harmonic transition-state theory on rev-vdW-DF2 predicts that the reaction MoOCl4* → MoCl4* + O* on Si-terminated tetragonal MoSi2(112) precovered with 16.9 Si per nm² (1.24 nm² cell) (remark: this method missed its lab check on clean surfaces' barriers; the surface itself rearranges; the layer rearranges into a lower form than its reference; the layer has a lower arrangement that the search missed; counts from the reactant's rearranged layer; only an estimate, as no saddle converged) has a decadic logarithm of the forward rate coefficient in s⁻¹ at 200 °C of 10.1, a decadic logarithm of the forward rate coefficient in s⁻¹ at 300 °C of 10.6, a decadic logarithm of the forward rate coefficient in s⁻¹ at 400 °C of 10.9 and a lg(k_rev/s⁻¹) at 300 °C, site-normalised, unit coverages of -1.9.
HSE06 predicts that the complex formed by a Zr atom occupying a Si lattice site and a Cu interstitial defect (Zr_Si–Cu_i) in quartz (silicon(IV) oxide) (P3221) (charge 0, spin 1/2, about C1 symmetry, nucleus: Zr with 4 O at 1.93 to 2.00 Å and 1 Cu at 2.61 Å, part of the defect, 2.61 Å from the atom with the most spin) (remark: this charge is never the stable one) has a Voronoi spin population of the atom of 0.227 electrons, an atomic s spin population ρ_s (PAW sphere) of 0.033 electrons, a p-projected spin magnetization within the atom's PAW sphere of 0.005 electrons, a N_d↑ − N_d↓ in the atom's PAW sphere of 0.127 electrons and a f-electron spin density integrated over the atomic PAW sphere of 0.002 electrons.
HISS predicts that the complex formed by a vanadium atom occupying a Si lattice site and a Si vacancy in 4H-carborundum (hk configuration on Si sites, total magnetic moment 1 μ_B for q = 0 and 2 μ_B for q = -1) (remark: the same atoms are lower as another defect; the spin is unsure; may be a broken-symmetry spin state; such values missed their lab check) has a ΔE_rel at q = 0, initial geometry q = -1 of 0.31 eV, a mean number of phonons emitted (Huang–Rhys factor) on relaxing in charge state 0 from the charge -1 geometry of 4.6, a ħΩ (charge 0, 0/-1 configuration coordinate) of 56 meV, a ΔE_rel at q = -1, initial geometry q = 0 of 0.30 eV, a mean number of phonons emitted (Huang–Rhys factor) on relaxing in charge state -1 from the charge 0 geometry of 4.7 and a ħΩ (charge -1, 0/-1 configuration coordinate) of 53 meV.
r2SCAN ΔSCF on r2SCAN+rVV10 geometries gives an F atom (bonded to 2 Hf of the surface) of reacted BF3 (split into BF2 (on Hf and O) and F (on Hf)) on HfO2(001) (monoclinic, clean surface) (adsorbed at an areal density of 0.95/nm²) (remark: not checked against measurements; the surface is metastable, as it has a lower form; other products may be lower) a F 1s binding energy shift relative to F bonded to B in gas-phase BF3 of -4.31 eV, an initial-state contribution to the F 1s core-level shift relative to F bonded to B in gas-phase BF3 of -1.38 eV and a final-state contribution to the F 1s core-level shift relative to F bonded to B in gas-phase BF3 of -2.93 eV.
HSE06 predicts that C on Si's site near the interface of nitrided SiO2 on the polar faces of 4H-SiC (3.2 Å into the 4H-SiC from interface 1, the Si face, (0001), of 4H-SiC against nitrided SiO2, at a site bonded to 4 C) (remark: one site in one model; this method missed its lab check) has a C-13 A_iso for the atom with the most unpaired spin in the +1 charge state of 59.3 MHz.
r2SCAN on r2SCAN+rVV10 geometries predicts that a surface N atom (bonded to 4 Ta, and to C of the adsorbate; 0.3 Å above the adsorbate-free surface's top heavy atom) beside intact adsorbed EtCOOH on clean c-TaN(100) with a distorted structure (adsorbed at an areal density of 0.65/nm²) (remark: the thin slab distorts; the surface is metastable, as it has a lower form; at best metastable, as a reacted form is lower) has a Q_Bader of N (ground state) of -1.46 e and a Bader charge on core-ionised N, counting the hole's positive charge of -1.30 e.
optB88-vdW//rev-vdW-DF2 gives H2* → 2 H* on Al/Sc-terminated Al3Sc(111) at 4.3 N(CH3)2 nm⁻² precoverage (surface cell area 1.16 nm²) (remark: the same calculation in rev-vdW-DF2 missed its lab check on clean surfaces' barriers) a transition-state energy relative to the adsorbed reactant of 0.58 eV, an E_a,rev (from separately adsorbed products) of 0.85 eV and an apparent activation barrier, referenced to the gas-phase reactant of 0.25 eV.
HSE06-D3//r2SCAN+rVV10 gives XeF2* on bixbyite Y2O3(111) fluorinated with 3.1 bridging F per nm² (coverage 0.52 per nm², reacted: split into Xe (on Y) and 2 × F (on Y), 2 Xe-F bonds opened) (remark: not checked against measurements; other products may be lower) an energy of reactive adsorption from the gas phase, negative for exothermic adsorption of -3.54 eV.
r2SCAN with HSE06 band edges gives interstitial Cr in InAlP2 (P-4m2) (remark: a lower state may be missing; a charge may not be stable; such peaks were too low in GaN) an emission peak energy for radiative electron capture in charge state +2 of 1.81 eV.
r2SCAN+rVV10//rev-vdW-DF2 predicts that the reaction Rh(cyclo[CCH2CH2CHCHCH2CH2CH])(EtCp)* → Rh(EtCp)* + cyclo[CCH2CH2CHCHCH2CH2CH]* on Rh(100) (remark: the same calculation in rev-vdW-DF2 missed its lab check; an adsorbate's ring lies on the surface, and has nearly left its metal; a much lower path may exist; DFT didn't follow the whole path; the saddle is mainly another motion than the bond's breaking) has a transition-state energy relative to the adsorbed reactant of 1.79 eV.
PBEsol ΔSCF on r2SCAN+rVV10 geometries gives a Hf atom (bonded to 4 O, and to O of the surface) of intact adsorbed Hf(OtBu)4 on Ru(0001) slab with an ordered (2×2) overlayer of O adatoms in threefold hcp positions (¼ monolayer) (adsorbed at an areal density of 0.57/nm²) (remark: not checked against measurements; a bond of the surface opens; less sure for a transition metal in a compound) a core-level Hf 4f7/2 binding-energy shift (relative to Hf bonded to 4 O in gaseous Hf(OtBu)4, after adding the adsorbate-free surface's work function) of 0.02 eV.
r2SCAN+rVV10 gives one Br atom on free-standing graphene with a divacancy whose 4 rim atoms each carry one H (at the transition state for permeation) (remark: within the noise) a harmonic vib. freq. of the guest (3rd highest, fixed host) of 88 1/cm.
harmonic transition-state theory on r2SCAN+rVV10//rev-vdW-DF2 gives Al(acac)(CH3)2* → Al(CH3)2* + acac* on Mo(111) (acac: acetylacetonate) (remark: the same calculation in rev-vdW-DF2 missed its lab check on barriers) a decadic logarithm of the forward rate coefficient in s⁻¹ at 200 °C of 6.0, a decadic logarithm of the forward rate coefficient in s⁻¹ at 300 °C of 7.2, a decadic logarithm of the forward rate coefficient in s⁻¹ at 400 °C of 8.1 and a lg(k_rev/s⁻¹) at 300 °C, site-normalised, unit coverages of 6.5.
TASK gives O interstitial near the amorphous La2O3/amorphous SiO2 interface (interface 1, 4.4 Å inside the a-La2O3, the +2 charge state binding to 2 La and 1 Si, the -2 state to 2 La and 1 Si) (remark: one site in one model; shallow levels aren't counted; includes a wider rearrangement of the stack; the defect moves or rebonds away from this site; its depth differs with its charge) an energetically favored charge state with the Fermi level at the top of the valence band of amorphous La2O3 of 2 e and a stable charge q with the Fermi energy at the amorphous La2O3 conduction-band edge of -2 e.
LDA gives Ge-substituted Hf0.25Zr0.75O2 with the tetragonal P42/nmc structure and an Ge cation fraction of 3.12% (zero stress, one Zr24Hf7GeO64 special quasirandom structure (SQS)) (remark: the same calculation in r2SCAN+rVV10 missed its lab check) an energy referenced to the polar Pca21 structure of -4.2 meV per formula unit.
rev-vdW-DF2 predicts that an ordered monolayer of the alcohol C12H26O (R-OH → RO* + ½ H2, R = dodecyl) on bare Au(111) (3.92 molecules per nm², 2 per cell) (remark: this kind of calculation missed its lab check; without the herringbone reconstruction) has a film thickness from the topmost atom of the uncoated substrate to the topmost atom of the monolayer, ignoring hydrogen of 11.9 angstrom.
r²SCAN predicts that a (111) slab of titanium(IV) oxide (P42/mnm) (rutile-type, slab thickness 15.3 Å, relaxed 1×1, the two sides of the corrugated cut interlocking 0.24 Å, O outermost on each side, O atom at 0.65 Å depth below the outermost atom of one face) (remark: may depend on the slab's thickness; the clean faces are a reconstruction, which may need heat to form) has an out-of-plane displacement Δz from the bulk site (positive outward) of -0.06 angstrom, an in-plane displacement from the bulk position of 0.62 angstrom, a QTAIM atomic charge of -1.21 e and a minimum O-Ti distance of 1.901 angstrom.
finite-field PBEsol gives those unreacted Si-H bonds that were held in place (9 per cell) around the step H* + H* → H2(g) (at two bonded surface atoms (Si-H and Ge-H)) on H-terminated Si(110) (cell area 1.3 nm²) (remark: not checked against measurements; the product may have lower forms; each bond is taken as a local mode) an integrated molar absorption coefficient summed over their IR stretching bands (after the step, field normal to the surface) of 64 km/mol.
RPBE on rescaled r2SCAN geometries gives Br trapped at a vacancy of N in ZrN (Fm-3m) (remark: not checked against measurements; the small cell strains the interstitial, raising its energy) a common logarithm of the vacancy content per matrix atom that puts half of the Br in Br–vacancy complexes at 100 °C of -74.2, a common logarithm of the vacancy content per matrix atom that puts half of the Br in Br–vacancy complexes at 400 °C of -40.9 and a common logarithm of the vacancy content per matrix atom that puts half of the Br in Br–vacancy complexes at 800 °C of -25.4.
transition-state theory on r2SCAN+rVV10 gives the reaction PH3(g) → PH2* + H* (dissociative adsorption; PH2 goes to the In atom and H to the As atom) at two bonded surface atoms (bare In and bare As) on clean GaAs(110) (1.35 nm² cell) (remark: this method missed its lab check on barriers) a common logarithm of the barrier-crossing frequency per free site, in s⁻¹, from the gas at 1 Torr and 400 °C of -2.8, a common logarithm of the barrier-crossing frequency per free site, in s⁻¹, from the gas at 1 Torr and 550 °C of -1.7 and a common logarithm of the barrier-crossing frequency per free site, in s⁻¹, from the gas at 1 Torr and 700 °C of -1.0.
r2SCAN+rVV10 predicts that an F atom (in ClF, which has no bond to the surface; bonded to Cl) of reacted ClF3 (split into ClF2 (on Ti) and F (on Ti)) on (111) surface of TiN with a full NH overlayer where the next nitrogen layer would lie (adsorbed at an areal density of 1.08/nm²) (remark: an idealized termination; other products may be lower) has a r(F-Cl) of 1.70 angstrom and a height h above the top non-H atom of the adsorbate-free slab of 3.5 angstrom.
BEEF-vdW on rev-vdW-DF2 geometries gives an ordered monolayer of the alkyne C14H26 (R-C≡CH → RCC* + ½ H2, R = dodecyl) on bare Ag(111) (remark: not checked against measurements; a small difference, which magnifies errors) an incremental reaction energy per added molecule (3.97 → 4.63 nm⁻², negative if exothermic) of -0.6 eV and an incremental reaction energy per added molecule (4.63 → 5.56 nm⁻², negative if exothermic) of -0.5 eV.
PBEsol on HSE06 geometries predicts that an As atom occupying a Ga lattice site (AsGa) in gallium monophosphide (charge -1, spin 1/2, about C3v symmetry, nucleus: Ga with 4 P at 2.35 to 2.36 Å, 6.97 Å from the atom with the most spin, mean of 3 alike) (remark: a mean over unlike nuclei or directions; the isotropic part lacks core polarization) has a Fermi contact term for ⁶⁹Ga of 39.2 MHz and a ⁶⁹Ga anisotropic hyperfine parameter b (A∥ = a + 2b) of 1.22 MHz.
PBEsol on r2SCAN+rVV10 geometries predicts that a rutile TiO2 supercell (16 formula units) with 2 La and 1 W substituting for Ti atoms (most stable of the configurations tested, unstressed P1 structure, axes as in ideal rutile with a ≤ b) (remark: not checked against measurements; the rutile cell is partly reconstructed; the rutile cell can't hold a distortion that may lower it) has a mean Z*_aa(La) of 4.24 e, a mean lanthanum dynamical effective charge along the b axis of 4.22 e, a site-averaged BEC of La along c of 5.41 e, a mean Z*_aa(O) of -2.75 e, a mean oxygen dynamical effective charge along the b axis of -2.75 e and a site-averaged BEC of O along c of -3.12 e.
transition-state theory on HSE06-D3(BJ)//r2SCAN+rVV10 gives the reaction Ga(C2H5)3(g) → Ga(C2H5)2* + C2H5* (dissociative adsorption) at the two atoms of one dimer (bare Ge and bare Ge) on otherwise H-covered Ge(001)-2×1 (2.56 nm² cell) (remark: r2SCAN+rVV10 missed its lab check on barriers) a log10 of the rate coefficient in s⁻¹ for crossing the barrier out of the adsorbed state at 300 °C of 7.2, a log10 of the rate coefficient in s⁻¹ for crossing the barrier out of the adsorbed state at 400 °C of 7.9 and a log10 of the rate coefficient in s⁻¹ for crossing the barrier out of the adsorbed state at 500 °C of 8.5.
r²SCAN gives a Co interstitial defect (Co_i) in rhombohedral lanthanum aluminum oxide (at the energy minimum of the migration path) (remark: rough, as the host's stress is far from linear; a rival form or path lies close; the supercell may bias an open shell's anisotropy; depends on the cell's size; not checked against measurements) a lowest eigenvalue of the elastic dipole tensor in charge state 0 (positive for lattice expansion) of 11.0 eV, a middle principal value of the elastic dipole tensor P_ij at q = 0 (positive = expands the crystal) of 14.7 eV and a highest principal component of the elastic dipole tensor, P_max (charge state 0, positive for expansion of the host) of 21.3 eV.
r2SCAN+rVV10 predicts that the etch step *ZnF + *O + HF(g) + HF(g) → *ZnF-F + *O-H + HF(g), where F is shared with Zn and Zn (HF splitting its H-F bond over ZnF and O, with a second HF as the proton's relay) on fluorinated wurtzite ZnO(10-10) at an F density of 11.9 per square nanometre (site Zn initially bonded to O (1.88 Å), O (1.93 Å), O (1.99 Å) and F (2.05 Å), 1.34 nm² cell) (remark: the surface is metastable, as it has a lower form) has a highest occupied level of the slab relative to the vacuum level before reaction of -7.96 eV, a vacuum-referenced lowest unoccupied eigenvalue of the slab prior to the step of -6.21 eV, a vacuum-referenced energy of the slab's highest occupied state after reaction and desorption of any volatile product of -7.69 eV and a position of the slab's lowest empty electronic level after the step and loss of any gaseous product (vacuum level set to zero) of -6.00 eV.
ωB97M-V/SMD//B3LYP-D4 gives the aqueous-phase reaction SiF3-Si(SiH3)2GeH3 + F⁻ (Si–Si cleavage, SiGe cluster model) (associative pathway, 3 additional explicit waters, etchant concentration 1 mol/L) (remark: this method missed its lab check; no saddle was found, so a constrained structure stands in for it) a ΔE_elec of TS1 (Si-F formation) vs. separated reactants of -38.5 kJ/mol.
HSE06 gives V_O + F near the interface of a-ZrO2 on a-Al2O3 (a-Al2O3 side of interface 1, d = 0.1 Å) (remark: one site in one model; this method missed its lab check) a one third of the trace of the 91Zr hyperfine tensor A, atom with the most spin, charge state 0 of -21.2 MHz.
transition-state theory on r2SCAN+rVV10 gives one Ar atom in InGaZnO4 in non-crystalline form (at one cell's bottleneck, in a ring of 3 Ga, 1 In, 1 Zn and 5 O atoms, centred 1.09 Å from the nearest atom of the undisturbed glass, closest contact Ar to O 2.53 Å) (remark: not checked against measurements; a learned potential made the glass; bonds of the glass change; a lower path may be missing; the top is approximate, as no saddle converged; uncertain by an order of magnitude or more; a real film may be far more permeable) a cell-specific log10 permeability (mol/(m s Pa), dilute gas, T = 25 °C) of -82.2, a cell-specific log10 permeability (mol/(m s Pa), dilute gas, T = 200 °C) of -57.1 and a cell-specific log10 permeability (mol/(m s Pa), dilute gas, T = 400 °C) of -44.4.
PBEsol ΔSCF on r2SCAN+rVV10 geometries gives a C atom (bonded to H, 2 C and Mg; C-C 1.40 to 1.43 Å, C-Mg 2.42 Å) of intact adsorbed MgCp2 on amorphous Al2O3 with a surface fluorine density of 7.2 nm⁻² (adsorbed at an areal density of 0.90/nm²) (remark: its lab check passed, but had no case like this; one small patch, and a learned potential made the glass; the surface is metastable, as it has a lower form; partly dissociated, with a bond stretched by over 18%; a bond of the surface opens) a C 1s core-level binding energy (CLBE, from the surface's pre-adsorption vacuum level, aligned to one measured peak) of 290.84 eV.
r²SCAN predicts that the complex formed by a Si atom occupying a Zr lattice site and a native O interstitial (Si_Zr–O_i) in monoclinic zirconium oxide (charge -2, at a 3-fold site of O, C1 symmetry, local vibrational mode: the 2nd highest of 3) (remark: its lab check passed, but had no case like this) has a harmonic vibrational frequency shift on substituting ³⁰Si for the defect's ²⁸Si of -8.6 1/cm.